First-principles data

According to r²SCAN+rVV10, CaLaSi2Te6 (R3) has an energy of formation of -0.8 eV per atom. According to r2SCAN meta-GGA, rhombohedral Fe3Ga2 (R-3m, no. 166) has an energy of formation of -0.1 eV per atom. According to r2SCAN meta-GGA, orthorhombic AlGaO5Si (Pnma, no. 62) has an energy of formation of -2.8 eV per atom. According to r2SCAN meta-GGA, hexagonal N2Pt2Zr3 (P63/mmc, no. 194) has an energy of formation of -1.3 eV per atom. According to r2SCAN meta-GGA, rhombohedral B16Ga4Hf2Mg2Sc5 (R-3m, no. 166) has an energy of formation of -0.7 eV per atom. At the r²SCAN+rVV10 level, PbCdZn4BeIn8Se20 (I-4) shows an energy of formation of -0.7 eV per atom. At the r2SCAN meta-GGA level, orthorhombic GePt2Sn (Pmmn, no. 59) shows an energy of formation of -0.5 eV per atom. According to r²SCAN+rVV10, triclinic As15B2F2In15S62 (P1, no. 1) has an energy of formation of -0.4 eV per atom. According to r2SCAN meta-GGA, tetragonal Ba3O9RaSr (I4mm, no. 107) has an energy of formation of -2.2 eV per atom. At the r2SCAN meta-GGA level, rhombohedral BaNb2O11P2 (R-3m, no. 166) shows an energy of formation of -2.9 eV per atom. According to HSE06 hybrid DFT, Li4Cu6Mg2As4S13 (I-42m) has an energy of formation of -0.7 eV per atom. According to r²SCAN+rVV10, monoclinic BiInRb2S4 (P2/c, no. 13) has an energy of formation of -1.0 eV per atom.